Calculated properties

crystal; system; functional; remark; ΔE vs. stoichiometric interface (ref. O2, 0 K, no correction) [eV per O removed]
polar Pca2_1 Hf0.5Zr0.5O2(111) slab between the (0001) faces of two ruthenium electrodes shorted together; 6 cation planes thick, ordered alloy, hcp Ru strained to fit the film, abrupt single-domain model, polarization counted from cubic fluorite, with 1 O removed for each outermost cation at its top interface, polarized away from the top interface; r2SCAN+rVV10; "not checked against measurements; includes any change in the interface's reconstruction"; 4.24
polar Pca2_1 Hf0.5Zr0.5O2(001) slab between the (110) faces of two molybdenum electrodes shorted together; 8 cation planes thick, ordered alloy, bcc Mo strained to fit the film, abrupt single-domain model, polarization counted from cubic fluorite, with 1/2 O removed for each outermost cation at its top interface, polarized away from the top interface; RPBE on r2SCAN+rVV10 geometries; "not checked against measurements; includes any change in the interface's reconstruction"; 3.69
a shorted capacitor of polar (Pca21) Hf0.5Zr0.5O2 (001) between Ti-ended TiN(111) electrodes; 8 cation planes thick, ordered alloy, rock-salt TiN strained to fit the film, abrupt single-domain model, polarization counted from cubic fluorite, with 1/2 O removed for each outermost cation at its top interface, polarized away from the top interface; PBEsol with a finer k-mesh on r2SCAN+rVV10 geometries; "not checked against measurements; the film became distorted at an interface; the reference film became distorted at an interface; includes any change in the interface's reconstruction"; 5.29